| Compound | Case | Method | Remark | ⁷¹Ga quadrupole coupling constant (C_Q) [MHz] |
|---|---|---|---|---|
| amorphous In-Ga-O with In:Ga = 1:5 | Ga atom (bonded to 4 O; 2.66 Å from the defect) at an O vacancy holding two H (charge 0; as two H on metals; the missing O was bonded to 3 Ga; nearest metals Ga at 1.9 Å, Ga at 1.9 Å, Ga at 2.1 Å, Ga at 3.1 Å and Ga at 3.6 Å) | LAK on r2SCAN geometries | such values missed their lab check; a learned potential made the glass | -15.5 |